First-principles data

1. lithium silver iodide (LiAg3I4) (space group No. 121): GFN1-xTB (tight binding) bulk modulus K 38 GPa
2. ZrGeC2 (space group P3m1): PET-OMAD-S (machine-learned potential) bulk modulus K 148 GPa
3. Ti-Rh-Mn-Co compound Ti3RhMnCo (space group No. 139): r2SCAN bulk modulus K 185 GPa
4. GaSiCN (space group No. 156): PET-OMAD-S (machine-learned potential) bulk modulus K 199 GPa
5. rubidium potassium silver selenide (RbK3Ag4Se4) (space group No. 107): PET-MAD-S 1.6 (machine-learned potential) bulk modulus K 29 GPa
6. In6NP4As (space group No. 156): optPBE-vdW bulk modulus K 59 GPa
7. Mg-Y-Ag compound MgYAg2 (space group No. 225): PBEsol bulk modulus K 75 GPa
8. Y-Lu-Al compound YLu3Al4 (space group No. 229): PBEsol bulk modulus K 71 GPa
9. Cd3HgS3Te (space group No. 8): Stillinger-Weber (force field) bulk modulus K 57 GPa
10. Sr-Ir-Ag compound Sr2Ir3Ag (space group No. 166): PBEsol bulk modulus K 133 GPa
11. BaRh2Zn3 (space group P6/mmm): PBEsol bulk modulus K 96 GPa
12. Mg3Sc2Fe (space group P4/mmm): MACE-MPA-0 (machine-learned potential) bulk modulus K 53 GPa
13. Zr2AlSb3 (space group P-4m2): PBEsol bulk modulus K 101 GPa
14. Cs2Be2Br5Cl (space group No. 8): PBEsol bulk modulus K 9 GPa
15. In5GaSb6 (space group P3m1): PBEsol bulk modulus K 43 GPa
16. Ga3AlP2As2 (space group No. 35): PBEsol bulk modulus K 77 GPa
17. calcium lithium arsenide (CaLiAs) (space group No. 139): PBEsol bulk modulus K 44 GPa
18. Hf3TaN (space group Pm-3m): PBEsol bulk modulus K 181 GPa
19. sodium indium bismuth iodide (Na2InBiI6) (space group No. 146): PBEsol bulk modulus K 14 GPa
20. Hg2Zn4S3Te3 (space group P3m1): PET-OMAD-S (machine-learned potential) bulk modulus K 53 GPa
21. Zr-Nb-Ag compound Zr2NbAg (space group No. 123): PBEsol bulk modulus K 120 GPa
22. Zr-Al-Zn compound ZrAlZn (space group No. 107): PBEsol bulk modulus K 104 GPa
23. potassium thallium indium bromide (KTl2InBr4) (space group No. 10): PET-MAD-S 1.6 (machine-learned potential) bulk modulus K 18 GPa
24. Pb3ZnSeTe3 (space group No. 38): GFN1-xTB (tight binding) (remark: doubtful: it relaxed to a cell whose proportions differ from the given one's by over 8%) bulk modulus K 55 GPa